{"formula": "beta-Si3N4", "sg": "P63/m", "case": "Hg on Si's site, charge -2, atom: N with 2 Si at 1.63 to 1.64 Å and 1 Hg at 2.09 Å, 2.1 Å from the defect", "xc": "PBEsol ΔSCF on r²SCAN geometries", "remark": "such values missed their lab check", "ΔEB(N 1s) relative to the same site in the perfect lattice [eV]": -2.41, "N 1s binding energy minus its site-averaged value in the defect-free lattice [eV]": -2.31}
{"formula": "monoclinic hafnium oxide", "sg": "P2₁/c", "case": "pair made of a substitutional N impurity at the O site and a vacancy on the O sublattice, charge +3, on the O site with 3 Hf at 2.04 to 2.14 Å, atom: N with 1 O at 1.53 Å and 3 Hf at 2.15 to 2.33 Å, part of the defect", "xc": "PBEsol ΔSCF on r²SCAN geometries", "remark": "such values missed their lab check", "N 1s core-level shift with respect to N_O in the -1 charge state [eV]": 3.09}
{"formula": "(101) face of alpha-cristobalite SiO₂ carrying 4.9 hydroxyls per square nanometre as single silanols", "case": "N atom (in C4H15HfN2O3Si; bonded to 2 C and Si) of the adsorbed product of the step Hf-O-H* + SiH(NMe2)3 → Hf-O-SiH(NMe2)2* + HNMe2 (earlier: HfCl4 binds at O-H and loses Cl as HCl, then H2O replaces the grafted group's Cl with OH, releasing HCl (three times)), adsorbate coverage of 0.61 per nm²", "xc": "HSE06 ΔSCF on r²SCAN+rVV10 geometries", "remark": "not checked against measurements; the product may have lower forms", "N 1s core-electron binding energy shift (ΔCEBE) from N attached to 2 C and one Si in gaseous (Me2N)3SiH [eV]": 0.54}
{"formula": "IGZO (InGaZnO₄)", "sg": "P2/m", "case": "pair made of a substitutional N impurity at the O site and a substitutional Sn impurity at the Ga site, Ga and Zn ordered in rows, charge 0, on the O site with 2 Ga at 1.88 to 2.15 Å and 2 Zn at 1.97 Å, atom: N with 1 Ga at 1.88 Å, 2 Zn at 1.95 to 1.96 Å and 1 Sn at 2.06 Å, part of the defect", "xc": "PBEsol ΔSCF on r²SCAN geometries", "remark": "such values missed their lab check", "N 1s core-level shift with respect to N_O in the -1 charge state [eV]": 0.72}
{"formula": "Ru(0001) with a quarter monolayer of atomic oxygen adsorbed at hcp hollows in a (2×2) arrangement", "case": "N atom (bonded to 2 C and Mo, and to Ru of the surface; one of 2 alike) of intact adsorbed Mo(NMe2)4, adsorbate coverage of 0.99 per nm²", "xc": "r²SCAN ΔSCF on r²SCAN+rVV10 geometries", "remark": "not checked against measurements; partly dissociated, with a bond stretched by over 18%", "core-level N 1s binding-energy shift (relative to N bonded to 2 C and Mo in gaseous Mo(NMe2)4, after adding the adsorbate-free surface's work function) [eV]": -0.07, "initial-state part of the N 1s shift (relative to N bonded to 2 C and Mo in gaseous Mo(NMe2)4, after adding the adsorbate-free surface's work function) [eV]": 2.22, "final-state (screening) part of the N 1s shift (relative to N bonded to 2 C and Mo in gaseous Mo(NMe2)4, after adding the adsorbate-free surface's work function) [eV]": -2.29}
{"formula": "pristine iridium (111) substrate", "case": "N atom (bonded to 2 C and Si; one of 3 alike) of intact adsorbed SiH(NMe2)3, adsorbate coverage of 0.98 per nm²", "xc": "r²SCAN ΔSCF on r²SCAN+rVV10 geometries", "remark": "not checked against measurements; at best metastable, as a reacted form is lower", "N 1s core-electron binding energy shift (ΔCEBE) from N attached to 2 C and one Si in gaseous (Me2N)3SiH, with the substrate's pre-adsorption work function φ added [eV]": 0.56, "initial-state part of the N 1s shift (relative to N bonded to 2 C and Si in gaseous SiH(NMe2)3, after adding the adsorbate-free surface's work function) [eV]": 2.40, "final-state (screening) part of the N 1s shift (relative to N bonded to 2 C and Si in gaseous SiH(NMe2)3, after adding the adsorbate-free surface's work function) [eV]": -1.84}
{"formula": "Si3N4 on the polar faces of Al0.25Ga0.75N", "case": "N atom (bonded to 2 Si at 1.64 to 1.65 Å with an angle of 137°; 3.0 Å from the defect's centre; 3.7 Å into the amorphous Si3N4 from the interface at the N face (000-1) of Al0.25Ga0.75N) at an N vacancy (charge -1; 1.8 Å into the amorphous Si3N4 from the interface at the N face (000-1) of Al0.25Ga0.75N) in a stack", "xc": "r²SCAN ΔSCF on HSE06 geometries", "remark": "atoms' shifts narrowly missed their lab check; one small model of the interface", "N 1s binding energy shift with respect to the same atom without the defect [eV]": -2.35}
{"formula": "Si₃N₄-covered Si(001)", "case": "N atom (bonded to 4 Si at 1.78 to 1.98 Å; 3.0 Å from the defect's centre; 1.8 Å into the amorphous Si3N4 from the interface) at an N vacancy (charge 0; spin moment 1 μB; 3.3 Å into the amorphous Si3N4 from the interface) in a stack", "xc": "HSE06 ΔSCF", "remark": "atoms' shifts narrowly missed their lab check; one small model of the interface; the mean of any spin-split line", "nitrogen 1s binding energy minus its average over the interior of the amorphous Si₃N₄ lacking the defect [eV]": 1.24}
{"formula": "sinoite (disilicon dinitride oxide)", "case": "antisite N on the O sublattice, charge -1, atom: N with 2 Si at 1.62 Å, part of the defect", "xc": "PBEsol ΔSCF on r²SCAN geometries", "remark": "such values missed their lab check", "N 1s core-level shift relative to the perfect crystal [eV]": -3.27}
{"formula": "amorphous Al₂O₃ surface with OH at an areal density of 7.2 nm⁻²", "case": "N atom (bonded to H and 2 C, and to Al of the surface) of intact adsorbed HNMe2, adsorbate coverage of 0.90 per nm²", "xc": "PBEsol ΔSCF on r²SCAN+rVV10 geometries", "remark": "not checked against measurements; one small patch, and a learned potential made the glass; the surface is metastable, as it has a lower form", "core-level N 1s binding-energy shift (relative to N bonded to H and 2 C in gaseous HNMe2) [eV]": 0.96}
{"formula": "alpha-gallium nitride", "case": "interstitial N, charge -1, atom: N with 1 N at 1.45 Å and 3 Ga at 1.84 to 2.27 Å, part of the defect", "xc": "PBEsol ΔSCF on r²SCAN geometries", "remark": "such values missed their lab check", "N 1s core-level shift relative to the perfect crystal [eV]": -0.87}
{"formula": "wurtzite aluminum nitride", "case": "substitutional Sn impurity at the Al site, charge -1, atom: N with 3 Al at 1.84 to 1.87 Å and 1 Sn at 2.16 Å, 2.2 Å from the defect", "xc": "PBEsol ΔSCF on r²SCAN geometries", "remark": "such values missed their lab check", "N 1s core-level shift relative to the perfect crystal [eV]": -0.92}